zero-bias MIM junction of FE Hf0.5Zr0.5O2(001) (Pca2_1) with Au(110) on both sides, tFE = 8 cation layers, ordered alloy, Au (FCC) strained to match the FE, single domain, abrupt metal/FE interfaces, P = 0 for cubic fluorite by r2SCAN+rVV10 (remark: not checked against measurements) => mean out-of-plane polar cation-anion offset in the bulk 0.29 Å
shorted MIM structure with TiC(001) plates and a (001)-oriented P4mm PbZr0.5Ti0.5O3 insulator, 16 cation planes thick, ending in (Zr,Ti)O2 below and PbO above, ordered alloy, rock-salt TiC strained to fit the film, abrupt single-domain model, polarized away from the top interface by r2SCAN+rVV10 (remark: not checked against measurements) => mean out-of-plane polar cation-anion offset in the bulk 0.42 Å
polar Pca2_1 Hf0.5Zr0.5O2(001) slab between the N faces of two TiN(111) electrodes shorted together, monodomain ordered-alloy film 8 cation layers thick, rock-salt TiN strained into registry with it, atomically sharp interfaces, cubic fluorite taken as zero polarization, H added to the top interface at 1/2 per outermost cation, Pup state (toward the top electrode) by r2SCAN+rVV10 (remark: not checked against measurements) => mean out-of-plane polar cation-anion offset in the bulk 0.29 Å
a shorted capacitor of wurtzite Al0.67Sc0.33N (0001) between Ti-ended TiN(111) electrodes, 8 cation planes thick, ordered alloy with zigzag chains of the rarer cation, rock-salt TiN strained to fit the film, abrupt single-domain model, with Sc in place of all the outermost cations at its top interface, polarized toward the top interface by r2SCAN+rVV10 (remark: not checked against measurements) => mean out-of-plane polar cation-anion offset in the bulk 0.50 Å
wurtzite Ga0.67Sc0.33N(0001) film sandwiched between two Mo(110) electrodes under short-circuit boundary conditions, film of 8 cation monolayers, minority cations ordered in zigzag chains, bcc Mo strained in-plane to the film, single-domain by r2SCAN+rVV10 (remark: not checked against measurements) => mean out-of-plane polar cation-anion offset in the bulk 0.58 Å